Simulation summary

Compound & Space group & Theory & States at the Fermi level [per eV per atom] \\
\hline
Rb8PaO6 & R-3 & r²SCAN+rVV10 & 0.12 \\
monoclinic Ti$_3$Zn$_7$ & C2/m, #12 & r²SCAN & 0.44 \\
Sr2CuS3 & Immm & r²SCAN & 0.11 \\
tetragonal RuAuAl$_2$ & P4/mmm, #123 & r²SCAN & 0.26 \\
orthorhombic La$_3$Sn$_2$O & Pnma, #62 & r²SCAN & 0.37 \\
monoclinic MnTaSe$_4$ & P2/m, #10 & r²SCAN+rVV10 & 0.33 \\
orthorhombic MnPd$_2$Cu$_2$Au & Pmc2$_1$, #26 & r²SCAN & 0.28 \\
monoclinic Sr$_2$BiZrO$_6$ & P2$_1$/c, #14 & r²SCAN & 0.28 \\
tetragonal VCoGa$_5$ & P4/mmm, #123 & r²SCAN & 0.42 \\
Sc2NbNi9 & P4/mmm & r²SCAN & 0.34 \\
Ca2Pd3As5 & Ibam & r²SCAN & 0.40 \\
tetragonal Mo$_5$NiIr$_4$ & P4/mmm, #123 & r²SCAN & 0.62 \\
MnAu8In2 & C2/m & r²SCAN & 0.29 \\
orthorhombic Sc$_4$PTe$_3$ & Cmmm, #65 & r²SCAN & 0.49 \\
orthorhombic Y$_6$Co$_2$Cu & Immm, #71 & r²SCAN & 0.85 \\
YZn2Si2 & I4/mmm & r²SCAN & 0.32 \\
Hf6RuAl2 & P-62m & r²SCAN & 0.92 \\
orthorhombic CaPtInGa & Cmc2$_1$, #36 & r²SCAN & 0.40 \\
V8Ga4CN3 & P-3m1 & r²SCAN & 0.68 \\
orthorhombic Y$_6$Pd$_5$Au & Immm, #71 & r²SCAN & 0.63 \\
rhombohedral Ta$_3$Mo$_4$ & R$\bar{3}$m, #166 & r²SCAN & 0.44 \\
rhombohedral Ir$_3$Ga$_4$ & R$\bar{3}$m, #166 & r²SCAN & 0.44 \\
orthorhombic PrYbS$_3$ & Cmcm, #63 & r²SCAN & 0.15 \\
monoclinic PtO(PO$_4$) & C2/c, #15 & r²SCAN & 0.22 \\